Calculated properties

r²SCAN on HSE06 geometries gives interstitial Pt in alpha-Al2O3 (R-3c) (charge +1, spin 1/2, about C1 symmetry) a net spin on all the Al atoms of -0.02 electrons, a net spin on all the O atoms of 0.37 electrons and a net spin on all the Pt atoms of 0.65 electrons.